Calculated properties

With a mean-field microkinetic model on r2SCAN+rVV10//rev-vdW-DF2 (worse than guessing on published processes), we obtain for the Mo5Si3 film grown by thermal ALD from sequential MoF5 and SiH3CH3 exposures, in that order, on Si-terminated Mo5Si3(110) (doses: 10 Pa for 2 s then 100 Pa for 10 s, with 5 s purges) (remark: this model missed its lab check; growth from the precursor alone may be false; saturation is unsure, as dense layers rebuild the surface; no growth of Mo5Si3, with solid C favoured; that may be false, as this functional puts deposition too far uphill; the outcome rests on a by-product's vapour pressure, which is very unsure) a net Mo GPC at 200 °C of 0.070 atoms/nm² and a net Si GPC at 200 °C of 0.0056 atoms/nm². Calculations on a thermal Mo(PF3)6/SiCl4/H2 ALD process for MoSi2 on the Si-terminated (10-11) face of hexagonal MoSi2 (doses: 10 Pa for 2 s then 100 Pa for 10 s then 100 Pa for 10 s, with 5 s purges) with a mean-field microkinetic model on RPBE//rev-vdW-DF2 (worse than guessing on published processes) (remark: this model missed its lab check; no growth of MoSi2; that may be false, as this functional puts deposition too far uphill) yield a net Mo GPC at 400 °C of 0.00 atoms/nm² and a net Si GPC at 400 °C of 0.00 atoms/nm². Calculations on thermal MoF5/(CH3)2NNH2 ALD of Mo2N on β-Mo2N(001) with Mo/N termination (doses: 10 Pa for 2 s then 100 Pa for 10 s, with 5 s purges) with a mean-field microkinetic model on RPBE//rev-vdW-DF2 (worse than guessing on published processes) (remark: this model missed its lab check; the model lacks some of a nitride's states, so a lack of growth may be false; growth from the precursor alone may be false; no growth of Mo2N; that may be false, as this functional puts deposition too far uphill) yield a net Mo GPC at 100 °C of 0.00 atoms/nm², a net N GPC at 100 °C of 0.00 atoms/nm², a net Mo GPC at 200 °C of 0.00 atoms/nm² and a net N GPC at 200 °C of 0.00 atoms/nm². Calculations on Mo growth on Mo(111) by thermal ALD, half-cycle A: MoF6, half-cycle B: H2O (doses: 10 Pa for 2 s then 100 Pa for 10 s, with 5 s purges) with a mean-field microkinetic model on rev-vdW-DF2 (worse than guessing on published processes) (remark: this model missed its lab check; saturation is unsure, as dense layers rebuild the surface; no growth of Mo, with solid MoO2 favoured; that may be false, as this functional puts deposition too far uphill) yield a net Mo GPC at 200 °C of 0.00 atoms/nm², a net Mo GPC at 300 °C of 0.00 atoms/nm² and a net Mo GPC at 400 °C of 0.00 atoms/nm².